Simulation summary

hcp Cd (P63/mmc), (0001) surface, 13.2 Å film by PBE (remark: doubtful: the k-mesh, or the interpolation on it, may be too coarse) -> electronic density of states near the Fermi level (within about 0.2 eV) 0.296 states/eV per atom
VOBr (Pmmn), sheet, 2 layers by PBE+D3(BJ) -> electronic density of states near the Fermi level (within about 0.2 eV) 0.772 states/eV per atom, spin polarization around the Fermi energy 100 %, max. atomic spin moment m$_{s}$ 1.498 μ_B
VAsBr (P3m1, no. 156) by r2SCAN -> electronic density of states near the Fermi level (within about 0.2 eV) 0.515 states/eV per atom, mean Fermi velocity ⟨v$_{F}$⟩ 1.572 10⁵ m/s, spin polarization around the Fermi energy 64.03 %, max. atomic spin moment m$_{s}$ 1.135 μ_B
NbMo (Cmmm, no. 65), (010) face, slab thickness = 9.2 Å by AM05 -> electronic density of states near the Fermi level (within about 0.2 eV) 0.892 states/eV per atom
LiCoAs (P4/nmm, no. 129), (001) face, slab thickness = 6.1 Å by LDA -> electronic density of states near the Fermi level (within about 0.2 eV) 0.881 states/eV per atom
Pd2GeSi (Pmc21), (010) surface, 18.8 Å film by PBE -> electronic density of states near the Fermi level (within about 0.2 eV) 0.396 states/eV per atom
TiNbO$_{4}$ (Imm2, no. 44), (100) face, slab thickness = 3.9 Å by PBEsol (remark: doubtful: the average over energy may be far from the value at the Fermi level itself, and can even change the other way) -> electronic density of states near the Fermi level (within about 0.2 eV) 0.947 states/eV per atom
indium metal, (001) surface slab, thickness ~11 Å, Al replacing the outermost In atoms by r2SCAN (remark: doubtful: the k-mesh, or the interpolation on it, may be too coarse) -> electronic density of states near the Fermi level (within about 0.2 eV) 0.417 states/eV per atom
Ti2O, (10-10) film, about 10 Å thick, with Ag for the outermost Ti by PBEsol+U -> electronic density of states near the Fermi level (within about 0.2 eV) 0.684 states/eV per atom
NbW$_{3}$S$_{4}$Se$_{4}$ (R3m, no. 160), 2D form, 1-layer slab by PBE+D3(BJ) -> electronic density of states near the Fermi level (within about 0.2 eV) 0.427 states/eV per atom
TiNbC2 (P4/mmm), (110) surface, 6.6 Å film by WC -> electronic density of states near the Fermi level (within about 0.2 eV) 0.259 states/eV per atom
alpha-molybdenum diboride (P6/mmm, no. 191) by r2SCAN+rVV10 -> electronic density of states near the Fermi level (within about 0.2 eV) 0.478 states/eV per atom, mean Fermi velocity ⟨v$_{F}$⟩ 6.694 10⁵ m/s
Na$_{2}$HgSn (F-43m, no. 216), (110) face, slab thickness = 7.6 Å by PBE -> electronic density of states near the Fermi level (within about 0.2 eV) 0.323 states/eV per atom
AuAg (R-3m), (11-20) surface, 4.4 Å film by PBE (remark: doubtful) -> electronic density of states near the Fermi level (within about 0.2 eV) 0.300 states/eV per atom
TiPdSi$_{2}$ (Pmc2$_{1}$, no. 26) by PBE -> electronic density of states near the Fermi level (within about 0.2 eV) 0.428 states/eV per atom
Ca2SnGe (Amm2) by optB88-vdW -> electronic density of states near the Fermi level (within about 0.2 eV) 0.430 states/eV per atom, mean Fermi velocity ⟨v$_{F}$⟩ 4.407 10⁵ m/s
Li$_{2}$AgIn (F-43m, no. 216), (110) face, slab thickness = 6.9 Å by r2SCAN -> electronic density of states near the Fermi level (within about 0.2 eV) 0.412 states/eV per atom
NbMoN2 (P-6m2) by PW91 -> electronic density of states near the Fermi level (within about 0.2 eV) 0.440 states/eV per atom, mean Fermi velocity ⟨v$_{F}$⟩ 4.009 10⁵ m/s
FeB-type titanium monosilicide, (010) face, slab thickness = 7.2 Å by PBE -> electronic density of states near the Fermi level (within about 0.2 eV) 0.661 states/eV per atom
IrPtCoAl$_{3}$ (P4mm, no. 99), (110) face, slab thickness = 4.1 Å by PBE -> electronic density of states near the Fermi level (within about 0.2 eV) 1.050 states/eV per atom
SrAl2Si2 (P-3m1) by LDA (VWN) -> electronic density of states near the Fermi level (within about 0.2 eV) 0.149 states/eV per atom
TiTa$_{2}$NbO$_{8}$ (Imm2, no. 44), (010) face, slab thickness = 3.4 Å by r2SCAN -> electronic density of states near the Fermi level (within about 0.2 eV) 0.364 states/eV per atom, spin polarization around the Fermi energy 60.77 %
TaWGe$_{2}$Si$_{2}$ (Amm2, no. 38), (010) face, slab thickness = 4.6 Å by PBEsol -> electronic density of states near the Fermi level (within about 0.2 eV) 0.852 states/eV per atom
PtNiSi$_{2}$ (Pmn2$_{1}$, no. 31) by r2SCAN -> electronic density of states near the Fermi level (within about 0.2 eV) 0.270 states/eV per atom